Simulation summary

| compound | case | functional | remark | harmonic wavenumber [cm-1] |
|---|---|---|---|---|
| α-cristobalite SiO2(101) with 4.9 single silanols per nm² | band of the O-H stretch of hydrogen-bonded OH bonded to Si (one mode per cell) at the reacting site before the step O-HfCl(OH)2* + H2O → O-Hf(OH)3* + HCl (earlier: HfCl4 binds at O-H and loses Cl as HCl, then H2O replaces the grafted group's Cl with OH, releasing HCl (twice)), 1.6 nm² cell | rev-vdW-DF2 | such values missed their lab check in r2SCAN+rVV10 | 3268 |